Calculated properties

compound & space group & theory & result \\
\hline
YZrSn & P4/nmm & DFT (r2SCAN) & electric field gradient (EFG) Vzz at yttrium nuclei -4.21 ×10²¹ V/m²; asymmetry parameter of the electric field gradient at Y 0.00; electric field gradient (EFG) Vzz at zirconium nuclei -0.29 ×10²¹ V/m²; asymmetry parameter of the electric field gradient at Zr 0.00; absolute value of the nuclear quadrupole coupling constant of zirconium 1.23 MHz; highest nuclear quadrupole resonance frequency of zirconium 0.369 MHz \\
Ba₃CdIrO₆ & R3̄c & DFT (r2SCAN) & electric field gradient (EFG) Vzz at barium nuclei 9.78 ×10²¹ V/m²; asymmetry parameter of the electric field gradient at Ba 0.82; absolute value of the nuclear quadrupole coupling constant of barium 55.8 MHz; highest nuclear quadrupole resonance frequency of barium 30.9 MHz; electric field gradient (EFG) Vzz at cadmium nuclei -11.2 ×10²¹ V/m²; asymmetry parameter of the electric field gradient at Cd 0.14 \\